First-principles data

At the r2SCAN level, substitutional Mn on the Al sublattice at the Σ3 (112)/[1-10] STGB in L1_2 Al3Sc (substituting for Al 2.8 Å from the boundary plane, one solute atom per 1.64 nm²) (remark: not checked against measurements) shows an E_seg vs. substitutional solute in bulk Al3Sc (E_seg < 0: segregation favored) of -0.06 eV.